First-principles data

| Crystal | Symmetry | Case | measured | Theory | Remark | Result |
|---|---|---|---|---|---|---|
| tetragonal MnNi4Ge6 | I-42m | - | - | PBEsol | - | min. optical phonon freq. at Γ (imag. as negative) 33.26 cm-1 |
| orthorhombic TiZr3Pt4 | Pmmm | - | - | r2SCAN | doubtful | unit-cell edge length c 9.598 angstrom |
| trigonal CsGeO6I | P312 | - | - | HSE06 | - | volume 17 Å3/atom |
| orthorhombic PbSnMgTe3 | Imm2 | (100) biaxial strain, ε = +2% | - | SCAN0 | - | calculated minimum direct band gap 1.822 eV |
| trigonal Al2MoO6 | P-31m | - | - | PBEsol | without LO-TO splitting | highest-frequency Γ mode without LO–TO splitting 831 cm-1 |
| trigonal BaOsFeO6 | P-31m | - | - | r2SCAN | - | electronic density of states near the Fermi level (within about 0.4 eV) 0.433 states/eV per atom; spin polarization near the Fermi level -31.11 %; largest on-site spin moment 2.390 Bohr magnetons |
| triclinic C3H6N8 | P-1 | at 0.5 GPa | - | HSE06+D3(BJ) | - | calculated energy band gap 5.2 eV |
| ZrTe | P-6m2 | - | - | r2SCAN+D3(BJ)-ATM | - | electronic density of states near the Fermi level (within about 0.2 eV) 0.139 states/eV per atom |
| triclinic Mg2Zn3Se2O3 | P1 | - | - | HSE06 | - | enthalpy of formation -1.5 eV atom⁻¹ |
| rock-salt InP | Fm-3m | - | - | r2SCAN+rVV10 | - | electronic density of states near the Fermi level (within about 0.2 eV) 0.497 states/eV per atom; ⟨vF⟩ 7.162 10⁵ m/s |
| rhombohedral Pd3CuSn2Sb6 | R-3 | - | - | r2SCAN | - | volume 23 Å3/atom |
| cubic CuCr2Te4 | Fd-3m | tetrahedral magnetic structure | CuCr2Te4 (spinel, Fd-3m): saturation moment per atom = 0.704 μB (4 K) | HSE06 | - | net spin moment 0.0 μ_B/atom |
| monoclinic ZrNbSe4 | P2/m | -3% [001] uniaxial strain | - | rev-vdW-DF2 | - | electronic density of states near the Fermi level (within about 0.2 eV) 0.451 states/eV per atom; strain-induced change in total energy 7.466 meV atom⁻¹; σ (uniaxial, tension positive) -3.359 GPa |
| Pt2Si3 | P63/mmc | at 12 GPa | - | PET-OMat-S (machine-learned potential) | - | volume 15 Å3/atom |
| tetragonal TaGeBi | P4/nmm | - | - | PET-OMat-S (machine-learned potential) | without LO-TO splitting | highest-frequency Γ mode without LO–TO splitting 212 cm-1 |
| KNp2Te6 | Immm | - | - | PBEsol | - | spin polarization near the Fermi level 92.89 %; largest on-site spin moment 3.467 Bohr magnetons |
| Ta2Nb2Cr6CoNi | P2/m | - | - | PBEsol | - | enthalpy of formation -0.1 eV atom⁻¹ |
| tetragonal Mg4LaGe3 | P4/mmm | - | - | PET-OMat-S (machine-learned potential) | - | elastic modulus C44 25.15 GPa; Hill-averaged Poisson ratio 0.280; longitudinal sound velocity vl (polycrystalline) 4.666 km s⁻¹; S-wave velocity of the polycrystalline material 2.581 km s⁻¹; Debye temperature (elastic) 303.8 K |
| LaNi7O12 | Im-3 | at 9 GPa | - | PBEsol+DMFT | - | largest long-lived d-shell local moment in the paramagnetic state 1.104 Bohr magnetons; maximum short-time (τ = 0) d-shell moment 1.423 Bohr magnetons |
| orthorhombic phosphorus trifluoride | Ama2 | (100) biaxial strain, ε = +0.75% | - | rev-vdW-DF2 | - | volume 17 Å3/atom |
| tetragonal Ba5Sb2OSe | P4/mmm | - | - | MACE-MPA-0 (machine-learned potential) | - | elastic modulus C44 15.19 GPa; Hill-averaged Poisson ratio 0.257; longitudinal sound velocity vl (polycrystalline) 3.392 km s⁻¹; S-wave velocity of the polycrystalline material 1.939 km s⁻¹; Debye temperature (elastic) 190.7 K |
| orthorhombic BaZnAlGa2 | Imm2 | - | - | r2SCAN | - | electronic density of states near the Fermi level (within about 0.2 eV) 0.338 states/eV per atom; modulus of rigidity (Hill average) 37.02 GPa; aggregate Young's modulus Y (VRH) 90.53 GPa; Hill-averaged Poisson ratio 0.223; longitudinal sound velocity vl (polycrystalline) 4.328 km s⁻¹; S-wave velocity of the polycrystalline material 2.586 km s⁻¹ |
| rhombohedral CoFe6 | R-3m | - | - | MACE-MPA-0 (machine-learned potential) | without LO-TO splitting | highest-frequency Γ mode without LO–TO splitting 186 cm-1 |
| orthorhombic AgAu | Pmma | - | - | AM05 | - | electronic density of states near the Fermi level (within about 0.2 eV) 0.289 states/eV per atom; ⟨vF⟩ 10.94 10⁵ m/s |